First-principles data

compound & system & method & remark & reaction threshold energy from thermochemistry at 0 K [eV] \\
\hline
gas-phase dissociative electron attachment e⁻ + Al(vinyl)3 → Al(vinyl)2⁻ + C2H3 & - & r2SCAN-D4//ωB97X-D3(BJ) & not checked against measurements & 2.68 \\
gas-phase electron-impact dissociative ionization TiOBr2 + e⁻ → Br⁺ + TiOBr + 2e⁻ & - & r2SCAN-D4//ωB97X-D3(BJ) & not checked against measurements & 15.92 \\
gas-phase dissociative ionization e⁻ + Ni(CO)2(SMe2) → Ni(CO)2⁺ + Me2S + 2 e⁻ & - & ωB97M-V//ωB97X-D3(BJ) & not checked against measurements; far from the other functionals; the double hybrid and the other functionals disagree & 8.29 \\
the gas-phase dissociative electron attachment e⁻ + (CH2SiH3)2 → SiH3CH2CH2 + SiH3⁻ & parent molecule: 1,4-disilabutane & PBE0-D3(BJ)//ωB97X-D3(BJ) & not checked against measurements & 2.03 \\
the gas-phase dissociative electron attachment e⁻ + Si(SiH3)Cl3 → SiCl3 + SiH3⁻ & - & ωB97M-V//ωB97X-D3(BJ) & not checked against measurements & 1.91 \\
gas-phase reaction e + SiCl → Si⁺ + Cl + 2e & - & CCSD(T)//ωB97X-D3(BJ) & not checked against measurements & 12.44 \\
gas-phase dissociative ionization e⁻ + GaMe(OMe)2 → Ga(OMe)2 + CH3⁺ + 2 e⁻ & - & r2SCAN-D4//ωB97X-D3(BJ) & not checked against measurements & 13.10 \\
polar dissociation of an isolated ZrCl4(C2H4) molecule to ZrCl4⁻ and C2H4⁺ by electron impact & - & ωB97M-V//ωB97X-D3(BJ) & not checked against measurements & 8.76 \\
gas-phase dissociative electron attachment e⁻ + IrCp(cod) → IrCp⁻ + cod & cod: 1,5-cyclooctadiene & ωB97M-V//ωB97X-D3(BJ) & not checked against measurements & 4.06 \\
gas-phase ion-pair process e⁻ + Ir(O2CH)2 → Ir(O2CH)⁺ + O2CH⁻ + e⁻ & - & B2GP-PLYP-D3(BJ)//ωB97X-D3(BJ) & not checked against measurements & 9.67 \\
gas-phase dissociative electron attachment e⁻ + CuCp(N2) → CuCp⁻ + N2 & - & r2SCAN-D4//ωB97X-D3(BJ) & not checked against measurements; a structure keeps a stray imaginary mode & 0.54 \\
gas-phase dissociative electron attachment e⁻ + SbCl2(NMe2) → SbCl(NMe2) + Cl⁻ & - & PBE0-D3(BJ)//ωB97X-D3(BJ) & not checked against measurements & -0.02 \\